Relaxed structures from a DFT study of As on O's site at the threading edge (a-type) dislocation in ZnO (P63mc)

They can include metastable forms and reference structures, such as a clean host or a free molecule. Learned potentials proposed many of the starting structures, and made any amorphous part.

The defect in the dipole's cell (AsO339Zn340, charge -1), relaxed in r2SCAN:
680
Lattice="27.3351 0 0 1.646 28.0585 -0.0001 0 0 10.4225" pbc="T T T"
Zn 25.947 17.075 0.001
Zn 13.945 17.625 -0.001
Zn 18.643 20.24 0.017
Zn 2.956 20.39 0.002
Zn 15.558 20.416 0.01
Zn 6.084 20.506 0
Zn 12.426 20.519 0.001
Zn 9.256 20.551 0
Zn 22.884 25.426 0.018
Zn 26.322 25.571 0.003
Zn 19.368 25.701 0.012
Zn 15.942 25.915 -0.001
As 21.622 21.295 1.842
O 6.431 9.011 1.929
O 12.152 9.029 1.927
O 9.291 9.315 1.879
O 4.733 11.794 1.945
O 13.841 11.824 1.944
O 7.721 12.062 1.925
O 10.853 12.069 1.925
O 6.165 14.827 1.948
O 12.403 14.841 1.949
O 9.284 14.912 1.946
O 22.941 16.932 1.926
O 22.889 0.117 1.992
O 19.54 0.158 1.992
O 26.321 0.255 1.983
O 2.439 0.441 1.98
O 16.112 0.368 1.986
O 5.877 0.632 1.984
O 12.665 0.615 1.986
O 9.272 0.707 1.988
O 21.226 2.877 1.979
O 24.578 2.881 1.979
O 0.658 2.998 1.976
O 17.871 2.967 1.979
O 4.109 3.183 1.979
O 14.448 3.167 1.981
O 7.57 3.426 1.994
O 10.992 3.428 1.995
O 22.909 5.623 1.971
O 19.598 5.673 1.971
O 26.237 5.653 1.971
O 2.281 5.778 1.97
O 16.261 5.798 1.971
O 5.719 6.006 1.975
O 12.847 6.024 1.976
O 9.282 6.386 2.007
O 24.513 8.444 1.964
O 21.336 8.467 1.964
O 27.685 8.526 1.962
O 18.191 8.585 1.961
O 3.462 8.722 1.956
O 15.111 8.772 1.956
O 22.931 11.292 1.961
O 26.029 11.325 1.96
O 19.854 11.404 1.959
O 1.741 11.522 1.958
O 16.835 11.621 1.958
O 24.469 14.121 1.952
O 21.412 14.206 1.952
O 27.49 14.325 1.958
O 18.442 14.493 1.96
O 3.146 14.595 1.954
O 15.42 14.64 1.954
O 25.921 17.099 1.954
O 1.564 17.405 1.96
O 20.045 17.413 1.973
O 16.985 17.456 1.954
O 4.599 17.611 1.959
O 13.953 17.634 1.962
O 7.706 17.723 1.959
O 10.844 17.729 1.959
O 24.24 19.868 1.953
O 18.617 20.245 1.986
O 27.217 20.208 1.957
O 2.946 20.386 1.965
O 15.56 20.42 1.975
O 6.081 20.502 1.965
O 9.255 20.548 1.966
O 12.426 20.52 1.967
O 20.478 22.804 1.992
O 25.056 22.805 1.978
O 28.336 23.034 1.969
O 17.314 23.145 1.965
O 4.292 23.19 1.97
O 7.581 23.285 1.971
O 10.853 23.308 1.971
O 14.101 23.26 1.971
O 22.849 25.362 2.025
O 19.395 25.612 2.002
O 26.332 25.567 1.995
O 2.445 25.769 1.981
O 5.854 25.938 1.978
O 15.941 25.898 1.985
O 9.222 26.028 1.979
O 12.571 26.017 1.981
Zn 22.9 2.012 2.598
Zn 19.529 2.057 2.597
Zn 26.313 2.137 2.598
Zn 2.425 2.32 2.598
Zn 16.115 2.262 2.596
Zn 5.887 2.518 2.601
Zn 12.667 2.503 2.6
Zn 9.281 2.593 2.606
Zn 17.902 4.846 2.594
Zn 21.241 4.753 2.596
Zn 24.578 4.758 2.597
Zn 0.618 4.871 2.596
Zn 14.512 5.043 2.595
Zn 4.041 5.052 2.597
Zn 7.527 5.298 2.617
Zn 11.041 5.303 2.616
Zn 19.727 7.534 2.6
Zn 22.918 7.487 2.601
Zn 26.123 7.515 2.6
Zn 1.97 7.621 2.599
Zn 16.587 7.643 2.596
Zn 5.061 7.785 2.595
Zn 13.524 7.804 2.593
Zn 7.981 8.066 2.609
Zn 10.609 8.081 2.615
Zn 21.357 10.319 2.602
Zn 24.491 10.296 2.603
Zn 18.269 10.438 2.598
Zn 27.619 10.377 2.601
Zn 3.34 10.572 2.594
Zn 15.255 10.626 2.591
Zn 6.33 10.848 2.579
Zn 12.255 10.866 2.579
Zn 9.29 11.11 2.568
Zn 22.915 13.133 2.603
Zn 19.829 13.248 2.597
Zn 26.048 13.165 2.6
Zn 1.751 13.371 2.595
Zn 16.864 13.479 2.592
Zn 4.743 13.639 2.59
Zn 13.837 13.667 2.59
Zn 7.752 13.888 2.592
Zn 10.821 13.895 2.592
Zn 24.492 15.939 2.599
Zn 21.335 16.036 2.582
Zn 27.523 16.166 2.601
Zn 3.162 16.446 2.596
Zn 18.463 16.356 2.589
Zn 15.407 16.484 2.6
Zn 6.19 16.669 2.6
Zn 12.366 16.682 2.6
Zn 9.277 16.753 2.601
Zn 25.884 18.939 2.557
Zn 1.486 19.259 2.6
Zn 17.029 19.29 2.609
Zn 20.225 19.287 2.598
Zn 4.551 19.464 2.599
Zn 13.957 19.483 2.604
Zn 7.681 19.575 2.601
Zn 10.83 19.58 2.603
Zn 26.778 22.027 2.6
Zn 2.687 22.235 2.595
Zn 15.664 22.275 2.605
Zn 5.959 22.362 2.596
Zn 9.222 22.409 2.599
Zn 12.462 22.379 2.602
Zn 21.062 24.702 2.612
Zn 24.663 24.656 2.603
Zn 28.11 24.892 2.597
Zn 17.588 24.996 2.605
Zn 4.19 25.059 2.595
Zn 14.224 25.126 2.6
Zn 7.558 25.155 2.597
Zn 10.893 25.177 2.599
Zn 22.853 27.307 2.606
Zn 19.421 27.527 2.596
Zn 26.288 27.451 2.604
Zn 2.404 27.646 2.599
Zn 5.847 27.818 2.597
Zn 15.974 27.779 2.6
Zn 9.236 27.905 2.601
Zn 12.592 27.894 2.602
Zn 22.963 18.659 2.678
Zn 18.743 22.07 2.671
Zn 23.75 21.65 2.802
O 7.969 7.991 4.533
O 10.625 7.997 4.535
O 6.334 10.84 4.538
O 12.255 10.858 4.538
O 9.292 11.1 4.512
O 7.762 13.877 4.545
O 10.817 13.885 4.545
O 21.359 16.017 4.537
O 25.944 18.9 4.509
O 22.904 2.03 4.587
O 19.53 2.079 4.587
O 26.312 2.153 4.585
O 2.422 2.339 4.585
O 16.114 2.285 4.584
O 5.885 2.527 4.591
O 12.668 2.509 4.592
O 9.281 2.591 4.597
O 21.244 4.769 4.577
O 24.578 4.774 4.577
O 0.615 4.889 4.577
O 17.905 4.863 4.577
O 4.038 5.067 4.58
O 14.513 5.057 4.58
O 7.534 5.293 4.601
O 11.031 5.296 4.602
O 19.731 7.54 4.567
O 22.918 7.495 4.569
O 26.121 7.524 4.567
O 1.967 7.626 4.562
O 16.592 7.645 4.561
O 5.058 7.781 4.552
O 13.53 7.796 4.552
O 21.356 10.319 4.566
O 24.494 10.297 4.566
O 18.266 10.431 4.562
O 27.624 10.373 4.564
O 3.346 10.562 4.558
O 15.251 10.615 4.558
O 22.922 13.13 4.564
O 19.824 13.238 4.559
O 26.057 13.159 4.561
O 1.768 13.356 4.56
O 16.85 13.463 4.561
O 4.758 13.628 4.554
O 13.83 13.661 4.555
O 24.506 15.941 4.551
O 27.544 16.146 4.562
O 18.447 16.325 4.557
O 3.178 16.432 4.563
O 15.41 16.485 4.568
O 6.201 16.659 4.561
O 9.28 16.746 4.56
O 12.365 16.675 4.562
O 22.934 18.703 4.571
O 1.504 19.246 4.568
O 20.179 19.216 4.591
O 17.068 19.311 4.578
O 4.558 19.455 4.569
O 13.973 19.48 4.574
O 7.685 19.57 4.57
O 10.837 19.576 4.571
O 26.68 21.996 4.599
O 18.979 22.119 4.617
O 2.657 22.231 4.585
O 15.735 22.272 4.587
O 5.951 22.362 4.58
O 9.226 22.41 4.579
O 12.485 22.377 4.582
O 24.629 24.633 4.61
O 21.064 24.707 4.596
O 28.093 24.886 4.593
O 17.613 24.987 4.598
O 4.183 25.066 4.585
O 14.237 25.121 4.588
O 7.557 25.162 4.584
O 10.898 25.179 4.585
O 22.852 27.321 4.605
O 26.281 27.453 4.598
O 19.422 27.561 4.589
O 2.399 27.658 4.588
O 5.844 27.831 4.587
O 15.981 27.784 4.591
O 9.236 27.912 4.589
O 12.596 27.898 4.59
O 23.474 21.489 4.745
Zn 9.286 6.411 5.122
Zn 9.294 9.294 5.148
Zn 22.895 0.149 5.209
Zn 19.545 0.199 5.209
Zn 26.319 0.275 5.207
Zn 16.102 0.411 5.206
Zn 2.438 0.463 5.204
Zn 5.878 0.646 5.205
Zn 12.665 0.628 5.206
Zn 9.273 0.711 5.207
Zn 21.229 2.899 5.202
Zn 24.581 2.901 5.2
Zn 0.658 3.017 5.198
Zn 17.868 2.99 5.197
Zn 4.111 3.202 5.198
Zn 14.443 3.19 5.196
Zn 7.574 3.425 5.2
Zn 10.989 3.426 5.2
Zn 22.91 5.63 5.197
Zn 19.594 5.678 5.193
Zn 26.239 5.659 5.193
Zn 2.29 5.782 5.183
Zn 16.25 5.802 5.18
Zn 5.74 6.014 5.164
Zn 12.825 6.032 5.162
Zn 24.513 8.437 5.202
Zn 21.335 8.46 5.202
Zn 27.686 8.514 5.2
Zn 18.19 8.573 5.197
Zn 3.464 8.707 5.196
Zn 15.112 8.756 5.193
Zn 6.44 9 5.182
Zn 12.148 9.018 5.181
Zn 22.931 11.278 5.209
Zn 26.037 11.31 5.209
Zn 19.846 11.388 5.204
Zn 1.752 11.503 5.201
Zn 16.828 11.602 5.196
Zn 4.742 11.778 5.192
Zn 13.837 11.81 5.193
Zn 7.729 12.046 5.184
Zn 10.849 12.053 5.184
Zn 24.483 14.103 5.213
Zn 21.404 14.181 5.206
Zn 27.513 14.3 5.205
Zn 18.423 14.463 5.195
Zn 3.165 14.579 5.198
Zn 15.409 14.628 5.202
Zn 6.178 14.814 5.198
Zn 12.394 14.83 5.2
Zn 9.286 14.903 5.198
Zn 22.952 16.883 5.228
Zn 25.956 17.078 5.211
Zn 20.03 17.325 5.171
Zn 1.589 17.392 5.204
Zn 16.987 17.453 5.218
Zn 4.614 17.604 5.207
Zn 13.947 17.627 5.211
Zn 7.713 17.719 5.208
Zn 10.843 17.724 5.208
Zn 24.437 19.823 5.221
Zn 27.256 20.195 5.219
Zn 18.65 20.255 5.222
Zn 2.963 20.388 5.213
Zn 15.569 20.413 5.221
Zn 6.088 20.505 5.211
Zn 12.431 20.518 5.215
Zn 9.259 20.55 5.212
Zn 28.284 23.027 5.22
Zn 4.276 23.2 5.212
Zn 7.578 23.295 5.21
Zn 10.862 23.314 5.211
Zn 14.128 23.258 5.217
Zn 22.874 25.423 5.226
Zn 26.318 25.573 5.217
Zn 19.368 25.712 5.228
Zn 2.435 25.783 5.208
Zn 15.943 25.914 5.215
Zn 5.85 25.955 5.207
Zn 9.223 26.039 5.208
Zn 12.577 26.025 5.209
Zn 21.787 20.146 5.292
Zn 24.925 22.785 5.262
Zn 17.363 23.146 5.253
Zn 20.51 23.036 5.381
O 6.432 9.009 7.14
O 12.152 9.031 7.139
O 9.291 9.314 7.09
O 7.722 12.061 7.136
O 10.853 12.07 7.136
O 20.03 17.306 7.141
O 24.43 19.808 7.141
O 22.896 0.13 7.202
O 19.543 0.178 7.203
O 26.316 0.246 7.196
O 2.436 0.434 7.191
O 16.106 0.384 7.196
O 5.877 0.628 7.195
O 12.668 0.61 7.198
O 9.274 0.703 7.199
O 21.23 2.884 7.19
O 24.582 2.884 7.189
O 0.657 2.994 7.188
O 17.869 2.974 7.19
O 4.109 3.18 7.191
O 14.444 3.172 7.192
O 7.571 3.423 7.205
O 10.992 3.427 7.207
O 22.912 5.625 7.182
O 19.598 5.675 7.182
O 26.239 5.653 7.182
O 2.281 5.775 7.181
O 16.259 5.799 7.182
O 5.719 6.003 7.186
O 12.844 6.026 7.187
O 9.281 6.385 7.218
O 24.515 8.442 7.175
O 21.337 8.466 7.175
O 27.687 8.523 7.173
O 18.19 8.583 7.172
O 3.463 8.719 7.167
O 15.109 8.771 7.166
O 22.934 11.287 7.171
O 26.033 11.319 7.171
O 19.853 11.398 7.17
O 1.746 11.515 7.168
O 16.832 11.615 7.167
O 4.735 11.791 7.156
O 13.841 11.827 7.156
O 24.48 14.115 7.166
O 21.415 14.19 7.163
O 27.501 14.31 7.167
O 18.431 14.471 7.168
O 3.152 14.592 7.165
O 15.421 14.646 7.166
O 6.168 14.827 7.159
O 12.403 14.844 7.16
O 9.285 14.913 7.158
O 22.961 16.896 7.164
O 25.957 17.084 7.165
O 1.584 17.402 7.17
O 16.998 17.474 7.18
O 4.609 17.613 7.17
O 13.956 17.639 7.173
O 7.712 17.725 7.17
O 10.848 17.731 7.171
O 21.773 20.19 7.243
O 27.266 20.206 7.177
O 18.653 20.279 7.171
O 2.968 20.392 7.174
O 15.576 20.421 7.182
O 6.092 20.505 7.175
O 9.263 20.549 7.177
O 12.437 20.519 7.179
O 24.901 22.762 7.227
O 20.713 22.905 7.242
O 28.274 23.011 7.195
O 17.414 23.115 7.212
O 4.274 23.185 7.186
O 14.141 23.247 7.188
O 7.58 23.283 7.184
O 10.866 23.304 7.185
O 22.863 25.413 7.229
O 26.306 25.541 7.209
O 19.394 25.664 7.212
O 2.432 25.756 7.192
O 5.85 25.933 7.19
O 15.956 25.886 7.198
O 9.224 26.024 7.191
O 12.58 26.009 7.193
Zn 20.139 19.169 7.745
Zn 23.465 21.456 7.701
Zn 22.905 2.019 7.81
Zn 19.531 2.071 7.809
Zn 26.312 2.13 7.809
Zn 2.424 2.315 7.809
Zn 16.111 2.272 7.808
Zn 5.887 2.515 7.812
Zn 12.667 2.5 7.811
Zn 9.282 2.59 7.817
Zn 21.243 4.758 7.808
Zn 24.58 4.759 7.808
Zn 0.618 4.867 7.808
Zn 17.901 4.851 7.806
Zn 4.041 5.049 7.808
Zn 14.509 5.046 7.806
Zn 7.527 5.295 7.828
Zn 11.04 5.302 7.828
Zn 19.728 7.535 7.811
Zn 22.919 7.488 7.812
Zn 26.124 7.514 7.812
Zn 1.971 7.618 7.811
Zn 16.585 7.644 7.808
Zn 5.063 7.782 7.807
Zn 13.523 7.804 7.805
Zn 7.982 8.064 7.82
Zn 10.61 8.082 7.826
Zn 21.358 10.318 7.814
Zn 24.494 10.294 7.815
Zn 18.267 10.435 7.81
Zn 27.623 10.373 7.813
Zn 3.344 10.567 7.806
Zn 15.251 10.623 7.802
Zn 6.332 10.846 7.791
Zn 12.255 10.868 7.79
Zn 9.291 11.11 7.779
Zn 22.923 13.129 7.812
Zn 19.828 13.241 7.808
Zn 26.056 13.158 7.814
Zn 1.762 13.362 7.807
Zn 16.854 13.47 7.805
Zn 4.749 13.637 7.801
Zn 13.838 13.671 7.801
Zn 7.755 13.888 7.804
Zn 10.822 13.896 7.804
Zn 24.523 15.936 7.819
Zn 21.351 16.016 7.819
Zn 27.552 16.149 7.808
Zn 18.449 16.326 7.812
Zn 3.178 16.442 7.808
Zn 15.414 16.495 7.808
Zn 6.198 16.668 7.811
Zn 12.371 16.686 7.812
Zn 9.282 16.755 7.812
Zn 22.974 18.692 7.787
Zn 25.971 18.907 7.845
Zn 1.524 19.255 7.814
Zn 17.068 19.327 7.822
Zn 4.566 19.465 7.814
Zn 13.974 19.49 7.816
Zn 7.689 19.577 7.813
Zn 10.839 19.583 7.814
Zn 26.67 21.996 7.802
Zn 19.031 22.106 7.791
Zn 2.651 22.234 7.799
Zn 15.737 22.276 7.811
Zn 5.951 22.364 7.805
Zn 9.227 22.411 7.808
Zn 12.487 22.381 7.809
Zn 24.624 24.631 7.832
Zn 21.083 24.714 7.827
Zn 28.092 24.878 7.808
Zn 17.618 24.986 7.813
Zn 4.184 25.056 7.806
Zn 14.235 25.118 7.81
Zn 7.558 25.154 7.808
Zn 10.897 25.174 7.81
Zn 22.856 27.33 7.818
Zn 26.281 27.433 7.812
Zn 2.4 27.636 7.809
Zn 19.421 27.552 7.814
Zn 5.846 27.814 7.808
Zn 15.979 27.772 7.81
Zn 9.237 27.902 7.812
Zn 12.595 27.889 7.813
O 7.969 7.991 9.745
O 10.625 7.997 9.746
O 6.333 10.84 9.749
O 12.254 10.857 9.749
O 9.292 11.1 9.723
O 22.884 18.755 9.744
O 20.108 19.183 9.712
O 23.517 21.512 9.65
O 22.904 2.031 9.801
O 19.53 2.08 9.8
O 26.312 2.154 9.796
O 2.422 2.34 9.795
O 16.114 2.285 9.798
O 5.885 2.527 9.802
O 12.668 2.509 9.803
O 9.281 2.592 9.808
O 21.244 4.77 9.789
O 24.578 4.775 9.789
O 0.615 4.889 9.788
O 17.905 4.863 9.789
O 4.038 5.068 9.791
O 14.513 5.057 9.792
O 7.534 5.293 9.812
O 11.031 5.296 9.813
O 19.731 7.54 9.778
O 22.918 7.496 9.78
O 26.121 7.524 9.779
O 1.967 7.627 9.773
O 16.592 7.645 9.773
O 5.058 7.781 9.764
O 13.53 7.796 9.763
O 21.356 10.319 9.778
O 24.494 10.299 9.779
O 18.266 10.431 9.774
O 27.622 10.376 9.776
O 3.345 10.563 9.769
O 15.251 10.615 9.769
O 22.919 13.131 9.774
O 19.825 13.239 9.771
O 26.052 13.165 9.776
O 1.764 13.358 9.773
O 16.85 13.462 9.775
O 4.756 13.628 9.765
O 13.829 13.659 9.766
O 7.761 13.877 9.756
O 10.816 13.884 9.757
O 21.35 16.028 9.775
O 24.488 15.954 9.773
O 27.535 16.151 9.772
O 18.453 16.326 9.784
O 3.174 16.433 9.775
O 15.404 16.48 9.775
O 6.199 16.658 9.773
O 9.278 16.745 9.772
O 12.363 16.674 9.774
O 25.899 18.921 9.802
O 1.493 19.245 9.784
O 17.051 19.312 9.791
O 4.553 19.455 9.783
O 13.965 19.478 9.786
O 7.682 19.57 9.782
O 10.832 19.575 9.782
O 26.686 22.006 9.8
O 18.937 22.09 9.793
O 2.659 22.23 9.79
O 15.713 22.269 9.794
O 5.951 22.361 9.788
O 9.223 22.409 9.788
O 12.477 22.377 9.788
O 24.631 24.64 9.841
O 28.097 24.895 9.803
O 17.613 24.992 9.811
O 4.184 25.067 9.796
O 14.234 25.124 9.798
O 7.557 25.163 9.794
O 10.896 25.181 9.795
O 22.852 27.322 9.822
O 26.282 27.453 9.806
O 19.423 27.558 9.811
O 2.4 27.661 9.798
O 5.844 27.831 9.797
O 15.981 27.785 9.801
O 9.236 27.913 9.8
O 12.595 27.899 9.801
O 21.071 24.703 9.859
Zn 21.715 20.313 10.016
Zn 9.286 6.411 10.334
Zn 22.899 0.149 10.419
Zn 19.545 0.2 10.42
Zn 26.319 0.275 10.415
Zn 16.1 0.41 10.416
Zn 2.438 0.464 10.415
Zn 5.877 0.646 10.416
Zn 12.665 0.629 10.416
Zn 9.273 0.712 10.418
Zn 21.229 2.899 10.414
Zn 24.582 2.901 10.412
Zn 0.658 3.018 10.409
Zn 17.868 2.991 10.409
Zn 4.111 3.203 10.409
Zn 14.442 3.19 10.408
Zn 7.574 3.425 10.411
Zn 10.989 3.426 10.411
Zn 22.91 5.63 10.408
Zn 19.594 5.678 10.404
Zn 26.24 5.66 10.404
Zn 2.29 5.783 10.394
Zn 16.25 5.802 10.392
Zn 5.74 6.014 10.376
Zn 12.825 6.032 10.374
Zn 24.513 8.438 10.414
Zn 21.335 8.46 10.413
Zn 27.686 8.516 10.411
Zn 18.19 8.573 10.409
Zn 3.464 8.708 10.408
Zn 15.112 8.756 10.405
Zn 6.44 9.001 10.393
Zn 12.147 9.017 10.393
Zn 9.293 9.294 10.359
Zn 22.931 11.28 10.42
Zn 26.035 11.314 10.42
Zn 19.847 11.389 10.415
Zn 1.752 11.504 10.414
Zn 16.827 11.601 10.409
Zn 4.741 11.778 10.403
Zn 13.836 11.809 10.404
Zn 7.729 12.045 10.395
Zn 10.849 12.053 10.396
Zn 24.475 14.113 10.421
Zn 21.406 14.185 10.417
Zn 27.51 14.303 10.418
Zn 18.424 14.462 10.409
Zn 3.165 14.579 10.41
Zn 15.408 14.627 10.412
Zn 6.178 14.814 10.41
Zn 12.394 14.829 10.411
Zn 9.286 14.902 10.41
Zn 22.942 16.951 10.399
Zn 20.029 17.348 10.407
Zn 1.584 17.391 10.417
Zn 16.98 17.453 10.413
Zn 4.612 17.603 10.419
Zn 7.711 17.719 10.419
Zn 10.842 17.724 10.419
Zn 24.351 19.889 10.402
Zn 27.25 20.215 10.414
Zn 24.878 22.746 10.39
Zn 20.541 22.95 10.373
Zn 28.283 23.03 10.411
Zn 17.355 23.138 10.411
Zn 4.275 23.199 10.416
Zn 7.576 23.295 10.418
Zn 10.857 23.315 10.419
Zn 14.118 23.261 10.419
Zn 2.438 25.787 10.42
Zn 5.851 25.955 10.418
Zn 9.222 26.04 10.419
Zn 12.574 26.027 10.42
